First-principles data

## LaHfN₂ (R3̄m)
DFT-r2SCAN results
real permittivity ε′ at 633 nm: -1.5
imaginary part of the dielectric constant at a wavelength of 633 nm: 2.0

## AgPb2IBr4 (C2/m)
r²SCAN shifted to the HSE06 gap+SOC results
index of refraction at 589 nm for light polarized 25° from the c-axis: 2.58
real part of the refractive index for E ∥ b at 589 nm: 2.91
589 nm refractive index along an indicatrix axis inclined at 48° to a: 2.92

## Ti₂NbAuN (P4/mmm)
DFT-r2SCAN results
unscreened free-carrier plasma energy ħω_p: 2.39 eV
lowest principal unscreened plasma frequency: 2.22 eV
lowest plasmon frequency: 13.27 eV
opaque-surface solar absorptance α_sol: 43 %
T_vis of a 10 nm film: 19 %
width of the hyperbolic region: 0.00 eV

## hexagonal YFO (P6₃/mmc)
DFT-HSE06 results
computed direct band gap: 3.09 eV
lab value: YFeO3 (Pnma): band gap = 2.6 eV

## ordered Cu₇In₀.₅Ga₀.₅ (P4/mmm)
DFT-r2SCAN results
density of states at the Fermi energy: 0.30 per eV per atom

## ZrCu4Zn8 (I4/mmm)
DFT-r2SCAN results
400–700 nm absorption cross section per volume of a sphere in water in the small-particle limit: 18 μm²/μm³
700–1350 nm absorption cross section per volume of a sphere in water in the small-particle limit: 3.9 μm²/μm³

## CaRuAl₄ (Pmma)
DFT-r2SCAN results
colour parameter L*: 76
a* value: -4
b*: -1
CIELAB chroma C*: 4

## Cu₂TiS₃ (C2/m)
r²SCAN shifted to the HSE06 gap results
computed energy difference ΔE (absorption onset minus band gap): 0.28 eV
direct optical absorption onset E_onset at 10 μm⁻¹: 1.54 eV
optical absorption coefficient for vertical transitions at a wavelength of 589 nm: 17 per μm
maximum theoretical PV efficiency for a 0.5-micrometer-thick absorber (direct absorption only): 24.1 %